At the MACE-MPA-0 (machine-learned potential) level, Heusler Co<sub>2</sub>MnGa [Fm-3m] (uniaxial [110] strain of -0.8%) shows a strain energy of 0.573 meV atom⁻¹ and an applied uniaxial stress (σ > 0 for tension) of -1.922 GPa.
At the r2SCAN level, niobium tetratelluride [P4/mcc] ((100) in-plane biaxial strain of -1.5%) shows a strain energy of 4.330 meV atom⁻¹ and an average in-plane stress (σ<sub>xx</sub> + σ<sub>yy</sub>)/2 (tensile > 0) of -1.530 GPa.
At the BEEF-vdW level, TiTa2Ge6 [C222] (+0.8% uniaxial strain along [001]) (remark: doubtful) shows a strain energy of 0.867 meV atom⁻¹.
At the PBEsol level, UNi<sub>5</sub> [F-43m] (+3% (001) biaxial strain, out-of-plane dimension fixed) shows a strain energy of 30.16 meV atom⁻¹ and an average in-plane stress (σ<sub>xx</sub> + σ<sub>yy</sub>)/2 (tensile > 0) of 12.10 GPa.
At the EAM (force field) level, Co3Ni7 [Amm2] (-1% uniaxial strain along [100]) shows a strain energy of 0.800 meV atom⁻¹ and an applied uniaxial stress (σ > 0 for tension) of -2.126 GPa.
At the MACE-MPA-0 (machine-learned potential) level, Ba<sub>3</sub>SrTaNbO<sub>9</sub> [P3m1] (+3% (0001) biaxial strain, out-of-plane dimension fixed) shows a strain energy of 20.49 meV atom⁻¹ and an average in-plane stress (σ<sub>xx</sub> + σ<sub>yy</sub>)/2 (tensile > 0) of 6.240 GPa.
According to MACE-MPA-0 (machine-learned potential), MoRuCo [P6<sub>3</sub>/mmc] (uniaxial [1-100] strain of +0.75%) has a strain energy of 0.780 meV atom⁻¹ and an applied uniaxial stress (σ > 0 for tension) of 2.487 GPa.
According to PBEsol, PaRu<sub>2</sub>In [Fm-3m] ((001) in-plane biaxial strain of +1.6%) has a strain energy of 5.157 meV atom⁻¹ and an average in-plane stress (σ<sub>xx</sub> + σ<sub>yy</sub>)/2 (tensile > 0) of 3.302 GPa.
At the GFN1-xTB (tight binding) level, ordered Sn<sub>0.375</sub>Ge<sub>0.3125</sub>Si<sub>0.3125</sub> [P3m1] ((0001) in-plane biaxial strain of +1%) shows a strain energy of 1.702 meV atom⁻¹ and an average in-plane stress (σ<sub>xx</sub> + σ<sub>yy</sub>)/2 (tensile > 0) of 1.056 GPa.
According to SevenNet-0 (machine-learned potential), ZrMoWO<sub>8</sub> [Cm] (uniaxial [010] strain of +1.5%) has a strain energy of 0.800 meV atom⁻¹ and an applied uniaxial stress (σ > 0 for tension) of 0.988 GPa.
According to r²SCAN+rVV10, ordered GeSe<sub>0.5</sub>Te<sub>0.5</sub> [P2<sub>1</sub>/m] (shear strain of +1.12% between the [100] and [010] directions) has a strain energy of 0.526 meV atom⁻¹ and a shear stress τ of 0.584 GPa.
According to MACE-MPA-0 (machine-learned potential), Mn2Ni4PtPd [Pmmm] (+2.25% biaxial strain in the (001) plane, other dimensions held) has a strain energy of 15.43 meV atom⁻¹ and an average in-plane stress (σ<sub>xx</sub> + σ<sub>yy</sub>)/2 (tensile > 0) of 8.063 GPa.
According to SevenNet-0 (machine-learned potential), SnBi<sub>4</sub>S<sub>7</sub> [Cm] (under uniaxial strain of -4.5% in the [100] direction, other dimensions fixed) has a strain energy of 6.116 meV atom⁻¹ and an applied uniaxial stress (σ > 0 for tension) of -1.647 GPa.
According to r2SCAN, ordered Cu<sub>2</sub>GeTe<sub>0.5</sub>S<sub>0.5</sub>Se<sub>2</sub> [Cm] (-3% (010) biaxial strain, out-of-plane dimension fixed) has a strain energy of 21.46 meV atom⁻¹ and an average in-plane stress (σ<sub>xx</sub> + σ<sub>yy</sub>)/2 (tensile > 0) of -5.388 GPa.
According to MACE-MPA-0 (machine-learned potential), Mo2Co3Si4 [Imm2] (+1.2% biaxial strain in the (001) plane) has a strain energy of 3.312 meV atom⁻¹ and an average in-plane stress (σ<sub>xx</sub> + σ<sub>yy</sub>)/2 (tensile > 0) of 3.149 GPa.
At the PBEsol level, CuAu-ordered copper indium disulfide [P-4m2] ((001) in-plane biaxial strain of +1.6%) shows a strain energy of 2.276 meV atom⁻¹ and an average in-plane stress (σ<sub>xx</sub> + σ<sub>yy</sub>)/2 (tensile > 0) of 1.189 GPa.
According to r2SCAN, tetragonal AGS ((110) in-plane biaxial strain of -1.6%) (remark: doubtful: two programs disagree under PBEsol) has a strain energy of 3.805 meV atom⁻¹.
According to r2SCAN, orthorhombic potassium metaaluminate (+1.6% (001) biaxial strain, out-of-plane dimension fixed) has a strain energy of 3.372 meV atom⁻¹ and an average in-plane stress (σ<sub>xx</sub> + σ<sub>yy</sub>)/2 (tensile > 0) of 2.284 GPa.
At the CHGNet 0.3.0 (machine-learned potential) level, BaSiO3 [R-3m] (+1.5% biaxial strain in the (0001) plane) shows a strain energy of 4.597 meV atom⁻¹ and an average in-plane stress (σ<sub>xx</sub> + σ<sub>yy</sub>)/2 (tensile > 0) of 3.988 GPa.
According to PBEsol+SOC, stannite Cu<sub>2</sub>HgGeS<sub>4</sub> (uniaxial [100] strain of +2%) has a strain energy of 1.224 meV atom⁻¹ and an applied uniaxial stress (σ > 0 for tension) of 1.029 GPa.
At the r2SCAN level, ZnGa3 [P4/mmm] (+1.5% uniaxial strain along [110], other dimensions held) (remark: doubtful) shows a strain energy of 1.214 meV atom⁻¹.
At the SevenNet-l3i5 (machine-learned potential) level, Sc<sub>3</sub>RuCoGa<sub>4</sub> [P-6] (-2.4% (0001) biaxial strain, out-of-plane dimension fixed) shows a strain energy of 17.56 meV atom⁻¹ and an average in-plane stress (σ<sub>xx</sub> + σ<sub>yy</sub>)/2 (tensile > 0) of -7.534 GPa.
According to PET-MAD-S 1.6+D3(BJ) (machine-learned potential), ordered Ga<sub>0.875</sub>Al<sub>0.125</sub>Te<sub>0.25</sub>Se<sub>0.75</sub> [P3m1] (uniaxial [1-100] strain of +2%) has a strain energy of 2.623 meV atom⁻¹ and an applied uniaxial stress (σ > 0 for tension) of 1.620 GPa.
At the PET-OMat-S (machine-learned potential) level, RuSn<sub>2</sub> [I4/mcm] (under uniaxial strain of -2.4% in the [100] direction, other dimensions fixed) shows a strain energy of 7.183 meV atom⁻¹ and an applied uniaxial stress (σ > 0 for tension) of -4.871 GPa.